Computed values

We ran hybrid DFT (HSE06) on Mg on Al's site next to Si on Al's site in theta-Al2O3 (C2/m) (in its lowest form at each charge) (remark: the pair may not be bound; not checked against measurements) and found that its variation in defect formation energy with Fermi level at the top of the valence band, charge state -2, isotropic volume change of -1.5% is 187 meV, its variation in defect formation energy with Fermi level at the top of the valence band, charge state -2, isotropic volume change of +1.5% is -192 meV, its formation enthalpy change of the defect in charge state -2 with -2% equibiaxial strain in the (001) plane, Fermi energy at the valence-band edge is 174 meV, its ΔE_f (q = -2, E_F = E_VBM) at -1% strain under uniaxial stress along [100] is 75 meV and its ΔE_f (q = -2, E_F = E_VBM) at +1% strain under uniaxial stress along [100] is -78 meV.
When Li_{i}–Sr_{Hf} in monoclinic HfO2 (P21/c) (most favourable atomic arrangement for each defect charge) is calculated with hybrid DFT (HSE06) (remark: not checked against measurements), the variation in defect formation energy with Fermi level at the top of the valence band, charge state -1, isotropic volume change of -1.5% is 317 meV, the variation in defect formation energy with Fermi level at the top of the valence band, charge state -1, isotropic volume change of +1.5% is -322 meV, the formation enthalpy change of the defect in charge state -1 with -2% equibiaxial strain in the (001) plane, Fermi energy at the valence-band edge is 695 meV, the formation enthalpy change of the defect in charge state -1 with +2% equibiaxial strain in the (001) plane, Fermi energy at the valence-band edge is -653 meV, the ΔE_f (q = -1, E_F = E_VBM) at -1% strain under uniaxial stress along [100] is 159 meV and the ΔE_f (q = -1, E_F = E_VBM) at +1% strain under uniaxial stress along [100] is -167 meV.
We ran hybrid DFT (HSE06) on Zr_{Al}–O_{N} in AlN (most favourable atomic arrangement for each defect charge) (remark: not checked against measurements) and found that its variation in defect formation energy with Fermi level at the top of the valence band, charge state -1, isotropic volume change of -1.5% is 267 meV, its variation in defect formation energy with Fermi level at the top of the valence band, charge state -1, isotropic volume change of +1.5% is -264 meV, its formation enthalpy change of the defect in charge state -1 with -2% equibiaxial strain in the (001) plane, Fermi energy at the valence-band edge is 689 meV, its formation enthalpy change of the defect in charge state -1 with +2% equibiaxial strain in the (001) plane, Fermi energy at the valence-band edge is -714 meV, its formation energy at -1% strain under [100] uniaxial stress relative to the unstrained crystal, charge state -1, energetically most favourable orientation, Fermi level at the valence band maximum is 123 meV and its formation energy at +1% strain under [100] uniaxial stress relative to the unstrained crystal, charge state -1, energetically most favourable orientation, Fermi level at the valence band maximum is -138 meV.
When C_{O}–Al_{Si} in low quartz (SiO2) (most favourable atomic arrangement for each defect charge) is calculated with hybrid DFT (HSE06) (remark: depends on the cell's size; not checked against measurements), the variation in defect formation energy with Fermi level at the top of the valence band, charge state +1, isotropic volume change of -1.5% is -6 meV, the variation in defect formation energy with Fermi level at the top of the valence band, charge state +1, isotropic volume change of +1.5% is 19 meV, the formation enthalpy change of the defect in charge state +1 with -2% equibiaxial strain in the (001) plane, Fermi energy at the valence-band edge is 108 meV, the formation enthalpy change of the defect in charge state +1 with +2% equibiaxial strain in the (001) plane, Fermi energy at the valence-band edge is -60 meV, the formation energy at -1% strain under [100] uniaxial stress relative to the unstrained crystal, charge state +1, energetically most favourable orientation, Fermi level at the valence band maximum is -68 meV and the formation energy at +1% strain under [100] uniaxial stress relative to the unstrained crystal, charge state +1, energetically most favourable orientation, Fermi level at the valence band maximum is -96 meV.